Simulation summary

phonons alone in PBEsol, at 300 K, with spin-orbit coupling predicts that Y3Sb2Te (I4/mmm) has a phonon-limited resistivity at 300 K, with spin-orbit coupling of 21.05 μΩ cm and a mean free path of electrons at 300 K, with spin-orbit coupling of 12.0 nm.
phonons alone in PBEsol, at 300 K, with spin-orbit coupling gives Zr<sub>5</sub>CuPb<sub>3</sub> (P6<sub>3</sub>/mcm, hexagonal) a phonon-limited resistivity at 300 K, with spin-orbit coupling of 85.95 μΩ cm and a mean free path of electrons at 300 K, with spin-orbit coupling of 2.5 nm.